First-principles data

(11-22) GB in Ru with C inserted in interstice 1 by PET-MAD (a learned potential) → ΔE_seg per defect -0.998 eV, γGB -0.139 J m⁻², excess volume Vex 0.279 Å